ZrTi4N (C2/c, no. 15) | DFT-r2SCAN | minimum Ti–N interatomic distance 2.06 angstrom | minimum Zr–Ti interatomic distance 2.95 angstrom
Zr4Ir2In5 (P2/m) | DFT-r2SCAN | minimum Zr–Ir interatomic distance 2.69 angstrom | minimum Ir–In interatomic distance 2.85 angstrom | minimum In–In interatomic distance 2.97 angstrom
LiGdSe2 (I41/amd, no. 141) | DFT-r2SCAN | minimum Gd–Se interatomic distance 2.86 angstrom | minimum Li–Se interatomic distance 2.86 angstrom
Ag3PbCl8 (Cm, no. 8) | r2SCAN+rVV10 | minimum Ag–Cl interatomic distance 2.40 angstrom | minimum Pb–Cl interatomic distance 2.84 angstrom